Calculated properties

Crystal; Case; Method; Remark; Result
melt-quenched amorphous InGaZnO4 (quench rate 270 K/ps); "Zn atom (bonded to 4 O; 2.55 Å from the defect) at an O vacancy holding one H (charge -1; as H on metal; the missing O was bonded to 1 In, 1 Ga and 2 Zn; nearest metals Ga at 1.9 Å, Zn at 2.1 Å, In at 2.3 Å, Ga at 2.4 Å and Zn at 2.5 Å)"; r2SCAN; "such values missed their lab check; a learned potential made the glass; metals trap two of the electrons, and in HSE06 such forms are almost never as stable as charge +1; the sign means little, as η is near 1"; "C_Q (e²qQ/h) of ⁶⁷Zn -45.9 MHz; quadrupolar asymmetry parameter ηQ 0.99"
methylated amorphous SiO2 (a model of SiOCH), with 2.8 Si-CH3 and 1.4 OH per nm²; "H2 adsorbed on a full inhibitor layer of butylphosphonic acid (bound by BuPO3H2 + OH* → PC4H10O3* + H2O; 0.7 per nm²), 1.45 nm² cell"; ωB97M-V//r²SCAN+rVV10; "r2SCAN+rVV10 missed its lab check on layers' densities and losses; one patch of a glass that a learned potential made; the slab may have a lower form"; E_ads of the molecule (negative = bound) -0.11 eV